DFT results

Zn2GaMg (P-1); HISS; mean atomic volume: 17.0 Å3/atom
Fe<sub>3</sub>InSn<sub>2</sub> (Cmmm); PBEsol (remark: not the ground state); mean atomic volume: 17.1 Å3/atom
Ta<sub>2</sub>Pt<sub>2</sub>AlIn (P-4m2); PET-OMat-S (machine-learned potential); mean atomic volume: 19.5 Å3/atom
Ca<sub>3</sub>HfTi<sub>2</sub>Ir<sub>3</sub>Ga<sub>3</sub> (Imm2); PBEsol; mean atomic volume: 16.6 Å3/atom
AgAuCdO4 (P-1); PBEsol; mean atomic volume: 12.4 Å3/atom
Mg<sub>2</sub>Pt<sub>5</sub>AsP (P4mm); LDA; mean atomic volume: 15.6 Å3/atom
Ag2HgGeSe2Te2 (C2); PBEsol; mean atomic volume: 28.5 Å3/atom
Y<sub>6</sub>Mg<sub>3</sub>ZnGa<sub>2</sub> (Cm); r²SCAN; mean atomic volume: 24.8 Å3/atom
Sr<sub>6</sub>SnGeO<sub>2</sub> (Imm2); OFR2; mean atomic volume: 26.0 Å3/atom
Sr2ScTiO6 (Fm-3m); OFR2; mean atomic volume: 12.7 Å3/atom
Cu<sub>4</sub>Sn<sub>2</sub>Te<sub>5</sub>S (P1); r²SCAN; mean atomic volume: 27.1 Å3/atom
Ge<sub>2</sub>Mg<sub>2</sub>SeS<sub>2</sub>Te (Cm); WC; mean atomic volume: 21.6 Å3/atom
Au<sub>3</sub>SnBi<sub>2</sub> (Fmmm); PBEsol; mean atomic volume: 24.1 Å3/atom
As<sub>2</sub>SSe<sub>2</sub> (R-3m); HSE06+D3; mean atomic volume: 21.9 Å3/atom
CuGaSeTe (I2<sub>1</sub>2<sub>1</sub>2<sub>1</sub>); PET-OMat-S (machine-learned potential); mean atomic volume: 25.4 Å3/atom
Ca<sub>3</sub>Mg<sub>6</sub>Sb<sub>2</sub>PAs<sub>3</sub> (P31m); r2SCANh; mean atomic volume: 24.6 Å3/atom
In<sub>2</sub>GeSTe<sub>2</sub> (P3m1); PBEsol; mean atomic volume: 25.6 Å3/atom
NbMo5 (C2/m); PET-OMAD-S (machine-learned potential); mean atomic volume: 15.6 Å3/atom
NbW<sub>3</sub>Co<sub>8</sub> (P-4m2); HSE06; mean atomic volume: 12.9 Å3/atom
Pt<sub>2</sub>CuGa (I4/mmm); PET-MAD-S 1.6 (machine-learned potential); mean atomic volume: 13.9 Å3/atom
CaTi<sub>2</sub>Ir<sub>2</sub> (I4/mmm); r²SCAN; mean atomic volume: 19.4 Å3/atom
Hg<sub>6</sub>Zn<sub>5</sub>CdSe<sub>4</sub>Te<sub>8</sub> (Fmm2); PET-MAD-S 1.6 (machine-learned potential); mean atomic volume: 30.3 Å3/atom
Zn<sub>4</sub>CdS<sub>4</sub>Se (I-4); Stillinger-Weber (force field); mean atomic volume: 21.5 Å3/atom
Ca<sub>2</sub>AlBiO<sub>6</sub> (P2<sub>1</sub>/c); r²SCAN; mean atomic volume: 11.7 Å3/atom
NiIn6Bi2 (P-62m); PET-OMat-S (machine-learned potential); mean atomic volume: 26.7 Å3/atom
Fr<sub>5</sub>Br<sub>2</sub>I<sub>3</sub> (C2/m); PET-MAD-S 1.6+D3(BJ) (machine-learned potential); mean atomic volume: 55.0 Å3/atom
Pd3PtGe2 (C2/c); SevenNet-0 (machine-learned potential); mean atomic volume: 16.0 Å3/atom
V<sub>9</sub>Te<sub>5</sub>Se<sub>3</sub> (P1); MACE-MPA-0 (machine-learned potential); mean atomic volume: 19.8 Å3/atom
RbNaHg<sub>2</sub>Br<sub>6</sub> (R-3); PBEsol; mean atomic volume: 36.3 Å3/atom
CuCd<sub>2</sub>GaSe<sub>4</sub> (Pmn2<sub>1</sub>); r²SCAN; mean atomic volume: 25.2 Å3/atom
YAgSSe (P2<sub>1</sub>); optPBE-vdW; mean atomic volume: 23.6 Å3/atom
RuPt<sub>5</sub> (Amm2); r²SCAN; mean atomic volume: 15.1 Å3/atom